Simulation summary

| compound | symmetry | case | method | surface energy [J/m²] |
|---|---|---|---|---|
| PtSbSe (11-20) | No. 156 | 15.5 Å thick | r²SCAN | 0.77 |